Calculated properties

## cubic RbLi2Bi (Fm-3m, #225)
HSE06 results
calculated direct band gap: 1.11 eV

## monoclinic KSbTeSe (Pm, #6)
HSE06 results
calculated direct band gap: 0.71 eV